First-principles data

Q: What does GGA-PBEsol give for HfZr2PbO8 [No. 121] (at p = 5 GPa)?
A: The lowest optical phonon at the zone centre (negative if imaginary) is 62.98 cm⁻¹, the mean electronic relative permittivity is 6.045, the long-wavelength refractive index (mean over directions) is 2.459 and the birefringence (extraordinary less ordinary index) is -0.151.

Q: What does HSE give for ordered W0.75Mo0.25Se2 [No. 187] (same cell size and shape as W3MoS8)?
A: The calculated band gap is 1.13 eV.

Q: What does GGA-PBEsol give for ordered Ba0.5Ca0.5InN [No. 74] (remark: without LO-TO splitting)?
A: The highest zone-center phonon frequency is 589 cm⁻¹.

Task: estimate the PET-MAD-S 1.6 (machine-learned potential) result for ZnC4H4Se2S2 [C2].
Answer: volume 17.9 Å³ per atom

Q: What does r²SCAN give for ScAl2N3 [No. 119] (at p = 2.5 GPa)?
A: The lowest optical phonon at the zone centre (negative if imaginary) is 216.7 cm⁻¹, the mean lattice thermal conductivity at 300 K is 100.8 W/(m K), the lattice thermal conductivity across the c axis at 300 K is 125.9 W/(m K) and the mean lattice thermal conductivity at 300 K with a single isotope of each element is 100.9 W/(m K).

Task: estimate the GGA-PBEsol result for ScTa2Zn6 [No. 191] (remark: without LO-TO splitting).
Answer: highest zone-center phonon frequency 266 cm⁻¹

Task: estimate the r²SCAN result for molybdenum diphosphide [No. 12] ((001) in-plane biaxial strain of +3%, no out-of-plane cell relaxation).
Answer: density of states within about 0.2 eV of the Fermi level 0.294 states/eV per atom, energy relative to the unstrained cell 32.15 meV/atom and mean in-plane stress, positive in tension 10.80 GPa

Q: What does GGA-PBEsol give for PbGe4SeTe4 [No. 139]?
A: The lowest optical phonon at the zone centre (negative if imaginary) is -84.90 cm⁻¹.

Q: What does CHGNet 0.3.0+D3(BJ) (machine-learned potential) give for Y2SiMoO8 [No. 82] (remark: doubtful: the cell is unstable against strain in DFT)?
A: The bulk modulus is 168 GPa.

Q: What does DD-r²SCANH give for Rb3Br2Cl [No. 63] (same cell size and shape as Cs3Br2Cl)?
A: The calculated smallest direct gap is 7.475 eV.

Task: estimate the DFT-LDA result for ordered In2S0.5Se0.5 [No. 12].
Answer: density of states within about 0.2 eV of the Fermi level 0.268 states/eV per atom

Task: estimate the rev-vdW-DF2 result for La2PdPt [No. 38] (same cell size and shape as La2PdCu).
Answer: density of states within about 0.2 eV of the Fermi level 0.722 states/eV per atom and mean Fermi velocity 5.167 10⁵ m/s